DFT results

orthorhombic Hg2ZnTe3 (Imm2), (010) face, film 13.8 angstroms in thickness by r²SCAN → calculated smallest direct gap 0.908 eV
rhombohedral BiInSe3 (R3m), two-dimensional crystal, thickness of 2 layers by PBE0@PBE → calculated smallest direct gap 2.004 eV
orthorhombic InGaAlAs3 (Imm2), (010) face, film 10.4 angstroms in thickness by PBE0@PBE → calculated smallest direct gap 2.220 eV
monoclinic HfPtS4 (P2/m), two-dimensional crystal, thickness of 2 layers by HSE06@PBE → calculated smallest direct gap 1.990 eV